{"compound": "Al4AsSb3", "space_group": "I-42m", "system": "neutral Al vacancy (site 2 of 2), 32-atom cell, from the pure elements", "method": "r²SCAN+SOC", "remark": "doubtful: it includes the strain energy of another functional's geometry", "defect formation enthalpy ΔH_f [eV]": 3.11}
{"compound": "BaCuCrTe3", "space_group": "P21/m", "system": "neutral Ba vacancy, 24-atom cell, from the pure elements", "method": "r2SCAN meta-GGA", "defect formation enthalpy ΔH_f [eV]": 4.25}
{"compound": "Ba₅Pd₂Sn", "space_group": "#69", "system": "Hᵢ⁰, 32-atom supercell, referenced to the pure elements", "method": "MS1", "remark": "doubtful: it includes the strain energy of another functional's geometry", "defect formation enthalpy ΔH_f [eV]": -1.03}
{"compound": "Sc2NiIn", "space_group": "P4/mmm", "system": "neutral C interstitial, 32-atom cell, from the pure elements", "method": "HSE06 hybrid DFT", "remark": "doubtful: it includes the strain energy of another functional's geometry", "defect formation enthalpy ΔH_f [eV]": -0.95}
{"compound": "WMoPtAl₉", "space_group": "#149", "system": "V_Al⁰ (site 3 of 4), 36-atom supercell, referenced to the pure elements", "method": "optPBE-vdW", "defect formation enthalpy ΔH_f [eV]": 1.49}
{"compound": "MoNi9Ga2", "space_group": "P4/mmm", "system": "neutral Ni vacancy (site 1 of 4), 48-atom cell, from the pure elements", "method": "DFT (PBEsol)", "defect formation enthalpy ΔH_f [eV]": 2.01}
{"compound": "α-cristobalite GeO₂", "space_group": "#92", "system": "V_Ge⁰, O-rich case, periodic cell with 24 atoms", "method": "HSE06 hybrid DFT", "defect formation enthalpy ΔH_f [eV]": 7.87}
{"compound": "Zn₃GaO₄", "space_group": "#121", "system": "Ga_Zn⁰ (site 2 of 2), 32-atom supercell, referenced to the pure elements", "method": "HSE06 hybrid DFT", "remark": "doubtful: it includes the strain energy of another functional's geometry", "defect formation enthalpy ΔH_f [eV]": 1.46}
{"compound": "Co₃Ni₅", "space_group": "#25", "system": "V_Ni⁰ (site 3 of 5), Co-rich case, periodic cell with 32 atoms", "method": "r2SCAN meta-GGA", "defect formation enthalpy ΔH_f [eV]": 1.52}
{"compound": "La₃Cu₄Zn₇", "space_group": "#12", "system": "V_Cu⁰ (9-fold site), 28-atom supercell, referenced to the pure elements", "method": "WC", "remark": "doubtful: it includes the strain energy of another functional's geometry", "defect formation enthalpy ΔH_f [eV]": 0.95}
{"compound": "InGaS₃", "space_group": "#169", "system": "V_S⁰ (site 2 of 3), 30-atom supercell, referenced to the pure elements", "method": "vdW-DF3-opt2", "remark": "doubtful: it includes the strain energy of another functional's geometry", "defect formation enthalpy ΔH_f [eV]": 2.16}
{"compound": "SrMg11Pt", "space_group": "P-1", "system": "neutral Sr-on-Mg antisite (next to 8 Mg and 2 Pt), 26-atom cell, from the pure elements", "method": "LAK", "remark": "doubtful: it includes the strain energy of another functional's geometry", "defect formation enthalpy ΔH_f [eV]": 1.58}
{"compound": "CoNi₂CuAl₄", "space_group": "#99", "system": "V_Ni⁰ (site 1 of 2), 32-atom supercell, referenced to the pure elements", "method": "PET-OMat-S (machine-learned potential)", "defect formation enthalpy ΔH_f [eV]": 1.25}
{"compound": "W₃VS₅Se₃", "space_group": "#6", "system": "Vac_W⁰ (site 3 of 3), 24-atom supercell, referenced to the pure elements", "method": "r²SCAN+rVV10", "defect formation enthalpy ΔH_f [eV]": 5.50}
{"compound": "Hf₃Nb₃TiC₇", "space_group": "#8", "system": "V_C⁰ (site 3 of 7), 42-atom supercell, referenced to the pure elements", "method": "SevenNet-l3i5 (machine-learned potential)", "defect formation enthalpy ΔH_f [eV]": 0.82}
{"compound": "Sc6PtSe2", "space_group": "P-62m", "system": "neutral Sc vacancy (11-fold site), 27-atom cell, from the pure elements", "method": "DFT (PBEsol)", "defect formation enthalpy ΔH_f [eV]": 1.30}
{"compound": "SnGeSe4", "space_group": "P-42c", "system": "neutral Ge vacancy, 24-atom cell, from the pure elements", "method": "r²SCAN+D3(BJ)", "remark": "doubtful: it includes the strain energy of another functional's geometry", "defect formation enthalpy ΔH_f [eV]": 1.56}
{"compound": "SrCaPd₄In₂", "space_group": "#187", "system": "V_In⁰, 32-atom supercell, referenced to the pure elements", "method": "r2SCAN meta-GGA", "defect formation enthalpy ΔH_f [eV]": 2.41}
{"compound": "In6GaP5As2", "space_group": "Cm", "system": "neutral In vacancy (site 3 of 6), 42-atom cell, from the pure elements", "method": "r2SCAN meta-GGA", "remark": "doubtful", "defect formation enthalpy ΔH_f [eV]": 3.52}
{"compound": "Ca₂VIr₃", "space_group": "#194", "system": "Vac_Ca⁰, 36-atom supercell, referenced to the pure elements", "method": "r2SCAN meta-GGA", "defect formation enthalpy ΔH_f [eV]": 2.65}
{"compound": "La₂PdAs", "space_group": "#63", "system": "Pd_As⁰, 32-atom supercell, referenced to the pure elements", "method": "r2SCAN meta-GGA", "defect formation enthalpy ΔH_f [eV]": 2.63}
{"compound": "BaCaRh2Ge2", "space_group": "P4mm", "system": "neutral Rh vacancy, 24-atom cell, from the pure elements", "method": "DFT (PBEsol)", "defect formation enthalpy ΔH_f [eV]": 2.06}
{"compound": "Sr₂MgPt₄Ga₃", "space_group": "#115", "system": "Pt_Ga⁰ (8-fold site), 40-atom supercell, referenced to the pure elements", "method": "PET-MAD-S 1.6 (machine-learned potential)", "defect formation enthalpy ΔH_f [eV]": 0.42}
{"compound": "Sr₂Ir₃CuGa₄", "space_group": "#115", "system": "Hᵢ⁰, 30-atom supercell, referenced to the pure elements", "method": "BEEF-vdW", "remark": "doubtful: it includes the strain energy of another functional's geometry", "defect formation enthalpy ΔH_f [eV]": 0.37}
{"compound": "SnGe₁₃", "space_group": "#1", "system": "Geᵢ⁰, Sn-rich case, periodic cell with 28 atoms", "method": "optB88-vdW", "remark": "doubtful: it includes the strain energy of another functional's geometry", "defect formation enthalpy ΔH_f [eV]": 4.02}
{"compound": "K₄PbF₆", "space_group": "#167", "system": "Cuᵢ⁰, 44-atom supercell, referenced to the pure elements", "method": "DFT-LDA", "remark": "doubtful: it includes the strain energy of another functional's geometry", "defect formation enthalpy ΔH_f [eV]": 2.05}
{"compound": "ordered BaIn₃.₅Al₀.₅", "space_group": "#115", "system": "In_Al⁰, 40-atom supercell, referenced to the pure elements", "method": "HSE06 hybrid DFT", "remark": "doubtful: it includes the strain energy of another functional's geometry", "defect formation enthalpy ΔH_f [eV]": -0.38}
{"compound": "ordered InP₀.₃₇₅As₀.₆₂₅", "space_group": "#160", "system": "V_P⁰ (site 2 of 3), 48-atom supercell, referenced to the pure elements", "method": "DFT (PBEsol)", "defect formation enthalpy ΔH_f [eV]": 2.40}
{"compound": "Sc₂Te", "space_group": "#139", "system": "Hᵢ⁰, Sc-rich case, periodic cell with 30 atoms", "method": "HSE06 hybrid DFT", "remark": "doubtful: it includes the strain energy of another functional's geometry", "defect formation enthalpy ΔH_f [eV]": -0.68}
{"compound": "LiNbIrAl", "space_group": "#216", "system": "V_Li⁰, 32-atom supercell, referenced to the pure elements", "method": "HSE06 hybrid DFT", "remark": "doubtful: it includes the strain energy of another functional's geometry", "defect formation enthalpy ΔH_f [eV]": 1.29}
{"compound": "LaCu4AsP2", "space_group": "P4/nmm", "system": "neutral As vacancy, 32-atom cell, from the pure elements", "method": "WC", "remark": "doubtful: it includes the strain energy of another functional's geometry", "defect formation enthalpy ΔH_f [eV]": 2.10}
{"compound": "Cd₄Zn₃SeTe₆", "space_group": "#160", "system": "Te_Cd⁰ (site 1 of 4), 42-atom supercell, referenced to the pure elements", "method": "r²SCAN+D4", "defect formation enthalpy ΔH_f [eV]": 2.61}